Calculated properties

Ru3Cr(001) (Pmmn), 13.8 Å film / PBEsol / surface energy σ 2.94 J/m^2
ZnAu8Hf2(001) (Immm), 19.0 Å film / SevenNet-0 (machine-learned potential) / surface energy σ 1.12 J/m^2
GaAu5Sr(100) (I-4m2), 3.6 Å film / PET-OMat-S (machine-learned potential) / surface energy σ 0.73 J/m^2
Al4ZnIr5(101) (P4/mmm), 11.7 Å film / PET-OMat-S (machine-learned potential) / surface energy σ 2.54 J/m^2
Zr8N3O2(110) (C2/m), 11.0 Å film / r2SCAN / surface energy σ 1.90 J/m^2
Cu2NiSr(11-20) (R3m), 4.1 Å film / PBEsol / surface energy σ 1.22 J/m^2
InCdLiSe3(010) (Cm), 4.2 Å film / vdW-DF-C09 (remark: doubtful: it includes the strain energy of another functional's geometry) / surface energy σ 0.46 J/m^2
CoRh2Ir8(001) (C2/m), 5.8 Å film / r2SCAN+rVV10 / surface energy σ 3.51 J/m^2
Cu6Au5Ni(010) (Cmmm), 5.8 Å film / r2SCAN+rVV10 (remark: doubtful: it includes the strain energy of another functional's geometry) / surface energy σ 1.59 J/m^2
AlGa4PSb4(11-20) (R3m), 6.4 Å film / r2SCAN / surface energy σ 0.59 J/m^2
IrPbNaH6(110) (F-43m), 10.4 Å film / MACE-MPA-0 (machine-learned potential) / surface energy σ 0.21 J/m^2
Rh2Ga5 (C2/c), (001) surface, 3.6 Å film / HSE06 (remark: doubtful: it includes the strain energy of another functional's geometry) / surface energy σ 1.25 J/m^2
Pd2Te (I4/mmm), (001) surface, 16.5 Å film / HSE06 (remark: doubtful: it includes the strain energy of another functional's geometry) / surface energy σ 1.03 J/m^2
Co2Cu2Al (R-3m), (10-11) surface, 6.6 Å film / EAM (force field) / surface energy σ 1.71 J/m^2
SrLaAgSTe2 (Cmcm), (010) surface, 14.4 Å film / WC (remark: doubtful: it includes the strain energy of another functional's geometry) / surface energy σ 0.61 J/m^2
inverse Heusler CoMn2Ge(110) (F-43m), 8.0 Å film / MACE-MPA-0 (machine-learned potential) / surface energy σ 1.68 J/m^2
Y2OS2(001) (P2_1/c), 6.7 Å film / GAM (remark: doubtful: it includes the strain energy of another functional's geometry) / surface energy σ 0.64 J/m^2
Sc3PTe(010) (P2_1/m), 3.9 Å film / LDA (remark: doubtful: it includes the strain energy of another functional's geometry) / surface energy σ 1.30 J/m^2
Ag2PtMg6(10-10) (P-3m1), 12.2 Å film / r2SCAN+SOC (remark: doubtful: it includes the strain energy of another functional's geometry) / surface energy σ 0.95 J/m^2
Cu7Ag2(100) (C2/m), 10.4 Å film / HSE06 (remark: doubtful: it includes the strain energy of another functional's geometry) / surface energy σ 1.17 J/m^2
FeAs4(110) (C2/m), 10.5 Å film / HSE06 (remark: doubtful: it includes the strain energy of another functional's geometry) / surface energy σ 1.53 J/m^2
V2Pd3 (I4/mmm), (110) surface, 3.8 Å film / HISS (remark: doubtful: it includes the strain energy of another functional's geometry) / surface energy σ 2.04 J/m^2
Rh3MnHf4(110) (P4/mmm), 11.4 Å film / MACE-MPA-0 (machine-learned potential) / surface energy σ 1.59 J/m^2
Fe4NbHf5(110) (P4/mmm), 8.8 Å film / PET-OMat-S (machine-learned potential) / surface energy σ 1.94 J/m^2
CaLiAs(001) (Pnma), 15.7 Å film / MS0 (remark: doubtful: it includes the strain energy of another functional's geometry) / surface energy σ 0.86 J/m^2
Zn2Ir3(10-11) (R-3m), 4.7 Å film / PET-OMAD-S (machine-learned potential) / surface energy σ 2.22 J/m^2
FeNb8(010) (Fmmm), 14.5 Å film / r2SCAN / surface energy σ 2.38 J/m^2
AlHf6As2(10-10) (P-62m), 12.5 Å film / HSE06 (remark: doubtful: it includes the strain energy of another functional's geometry) / surface energy σ 1.86 J/m^2
MoCs2OBr5(100) (I4mm), 11.2 Å film / PET-OMat-S+D3(BJ) (machine-learned potential) / surface energy σ 0.16 J/m^2
Cd2Zn3S2Se3 (R3m), (11-20) surface, 4.0 Å film / r2SCAN / surface energy σ 0.32 J/m^2
LaAg2Zn2 (I4/mmm), (100) surface, 6.4 Å film / MACE-MPA-0 (machine-learned potential) / surface energy σ 0.82 J/m^2
NiZrGe(10-10) (P6_3mc), 3.5 Å film / PET-OMat-S (machine-learned potential) / surface energy σ 1.91 J/m^2